Computed values

With TASK, we obtain for extra H atom at an interstitial site near the amorphous Al2O3/amorphous Si3N4 interface (1.1 Å deep in the amorphous Si3N4 measured from interface #2, number of bonds: 1 to O for charge +1 e, 1 to Al and 1 to Si for charge -1 e) (remark: one site in one model; a metastable level in HSE06; the same calculation in HSE06 missed its lab check) a transition level above valence band of amorphous Si3N4 (0/-1) of 0.62 eV. With r²SCAN, we obtain for an O vacancy–Cl complex in the interface region of SiO2 on Si3N4 (distance from interface 1 into the amorphous Si3N4: 0.2 Å) (remark: one site in one model; the defect moves or rebonds away from this site; the same calculation in HSE06 missed its lab check) a transition level above valence band of amorphous Si3N4 (+1/-1) of 1.31 eV.